Simulation summary

Q: What does GGA-PBEsol give for CaSrRb2AsP in #6 (2 + 2 superlattice)?
A: The directionally averaged hole effective mass (harmonic mean) is 0.961 m_0, the VRH shear modulus G is 9.65 GPa, the Young's modulus E in the Hill approximation is 25.21 GPa, the ν (Hill average) is 0.306, the longitudinal sound velocity v_l (polycrystalline) is 3.291 km s⁻¹ and the v_t (polycrystal) is 1.742 km s⁻¹.

Q: What does HSE give for Cu2NaKTeSe in #164 (2 + 2 superlattice)?
A: The effective mass of electrons is 0.16 m_0.

Q: What does r2SCAN+rVV10 give for RhNiTa2 in #10 (2 + 2 superlattice)?
A: The volume per atom is 15 Å³ per atom.

Q: What does HSE give for Ni2Co2ZrMg in #115 (2 + 2 superlattice) (remark: doubtful: it includes the strain energy of another functional's geometry)?
A: The E_f is -0.2 eV atom⁻¹.

Task: estimate the PET-OMAD-S (machine-learned potential) result for RhV2 in #12.
Answer: E_f -0.3 eV atom⁻¹

Task: estimate the GGA-PBEsol result for SnPtSrSiGe in #99 (1 + 1 superlattice).
Answer: incompressibility 87 GPa

Task: estimate the r²SCAN result for Hf2Ti2Te3Se3 in Pm (1 + 1 superlattice) (remark: doubtful: it includes the strain energy of another functional's geometry).
Answer: E_f -1.1 eV atom⁻¹

Q: What does HSE give for CaO2 in I4/mmm (remark: doubtful: two programs disagree under PBEsol)?
A: The directionally averaged hole effective mass (harmonic mean) is 1.867 m_0.

Task: estimate the r²SCAN result for Mg2AuAgY4 in #129 (2 + 2 superlattice).
Answer: E_f -0.3 eV atom⁻¹

Q: What does GGA-PBEsol give for TiY3O in #221?
A: The volume per atom is 21 Å³ per atom.

Task: estimate the r²SCAN result for ZnAsP in I212121.
Answer: E_f -0.2 eV atom⁻¹

Task: estimate the r2SCAN+rVV10 result for Nb2Hf2C2SeS in #187 (1 + 1 superlattice) (remark: doubtful: it includes the strain energy of another functional's geometry).
Answer: E_f -1.2 eV atom⁻¹